LiPaCS (R-3m, No. 166)
functional: DFT-r2SCAN
shortest Pa–C bond length: 2.33 Å
shortest Li–S bond length: 2.40 Å

Na2S·5H2O (Cmcm, No. 63)
functional: r2SCAN+SOC
r2SCAN-calculated gap including spin-orbit effects: 4.02 eV

UCr4C4 (I4/m, No. 87)
functional: DFT-r2SCAN
density of states at the Fermi level: 0.37 per eV per atom

cubic perovskite CsCdF3 (Pm-3m)
functional: DFT-r2SCAN
electric field gradient Vzz at Cs: 0.00 ×10²¹ V/m²
electric field gradient Vzz at Cd: 0.00 ×10²¹ V/m²
electric field gradient Vzz at F: 8.76 ×10²¹ V/m²
(Vxx − Vyy)/Vzz at the F site: 0.00

LaPd2CuGa2 (Cmmm, No. 65)
functional: DFT-r2SCAN
C11: 174 GPa
C12: 73.6 GPa
C13: 92.4 GPa
C22: 154 GPa
C23: 101 GPa
C33: 194 GPa

YCoZn4 (F-43m, No. 216)
functional: DFT-r2SCAN
Y-4d N(EF) per eV per Y atom: 0.10
Co-3d N(EF) per eV per Co atom: 0.20
Zn-3d N(EF) per eV per Zn atom: 0.002

ScCu4Zn4 (I4/mmm)
functional: DFT-r2SCAN
Cu NQCC (absolute value): 8.27 MHz
highest NQR transition frequency for Cu: 4.19 MHz
electric field gradient Vzz at Zn: 1.78 ×10²¹ V/m²
(Vxx − Vyy)/Vzz at the Zn site: 0.02
Zn NQCC (absolute value): 5.26 MHz
highest NQR transition frequency for Zn: 1.58 MHz

Rb3BaMg2F9 (P-3m1, No. 164)
functional: DFT-r2SCAN
average volume per atom: 16.6 Å^3/atom